{"formula": "CuAl2", "sg": "I4/mcm, #140", "case": "free-standing (110) nanofilm (thickness 1.84 nm), 17 atomic layers, both faces Al-terminated and cut 1.35 Å above the next Al layer, with 4.9 N atoms/nm² adsorbed in an ordered layer on the top face", "xc": "PBEsol on rescaled r2SCAN geometries", "remark": "not checked against measurements", "surface binding energy per adsorbed N atom with respect to ½ N2 (negative if favourable, not ZPE-corrected) [eV]": -0.91}
{"formula": "NiSi", "sg": "Pnma, #62", "case": "free-standing (001) nanofilm (thickness 0.84 nm), 12 atomic layers, both faces Si-terminated and cut 0.59 Å above the next Ni layer, with 5.9 N atoms/nm² adsorbed in an ordered layer on the top face", "xc": "PBEsol on rescaled r2SCAN geometries", "remark": "not checked against measurements", "surface binding energy per adsorbed N atom with respect to ½ N2 (negative if favourable, not ZPE-corrected) [eV]": -0.23}
{"formula": "CoSi2", "sg": "Fm-3m, #225", "case": "free-standing (111) nanofilm (thickness 0.61 nm), 6 atomic layers, both faces Si-terminated and cut 0.77 Å above the next Co layer, with 8.2 N atoms/nm² adsorbed in an ordered layer on the top face", "xc": "PBEsol on rescaled r2SCAN geometries", "remark": "not checked against measurements", "surface binding energy per adsorbed N atom with respect to ½ N2 (negative if favourable, not ZPE-corrected) [eV]": 1.11}
{"formula": "Al3Sc", "sg": "Pm-3m", "case": "free-standing 3.07 nm thick (111) film, 13 atomic layers, with 3.5 N atoms/nm² adsorbed in an ordered layer on the top face", "xc": "r²SCAN", "remark": "not checked against measurements", "surface binding energy per adsorbed N atom with respect to ½ N2 (negative if favourable, not ZPE-corrected) [eV]": -1.40}
{"formula": "Mo", "sg": "Im-3m", "case": "free-standing 1.1 nm thick (100) film, 7 atomic layers, with 10.1 N atoms/nm² adsorbed in an ordered layer on the top face", "xc": "PBEsol on rescaled r2SCAN geometries", "remark": "not checked against measurements", "surface binding energy per adsorbed N atom with respect to ½ N2 (negative if favourable, not ZPE-corrected) [eV]": -2.23}
{"formula": "NiAl", "sg": "Pm-3m", "case": "free-standing 1.21 nm thick (110) film, 6 atomic layers, with 8.6 N atoms/nm² adsorbed in an ordered layer on the top face", "xc": "r²SCAN", "remark": "not checked against measurements; the adsorbed layer is unstable against desorbing as molecules", "surface binding energy per adsorbed N atom with respect to ½ N2 (negative if favourable, not ZPE-corrected) [eV]": 0.35}
{"formula": "MoP", "sg": "P-6m2, #187", "case": "free-standing (10-10) nanofilm (thickness 1.12 nm), 8 atomic layers, unlike faces with the top one P-terminated, with 9.7 N atoms/nm² adsorbed in an ordered layer on the top face", "xc": "RPBE on rescaled r2SCAN geometries", "remark": "not checked against measurements", "surface binding energy per adsorbed N atom with respect to ½ N2 (negative if favourable, not ZPE-corrected) [eV]": 1.33}